Simulation summary

Q: What does DFT (LDA) give for CuTa2P3F3 [Cm]?
A: The ΔHf is -1.22 eV per atom.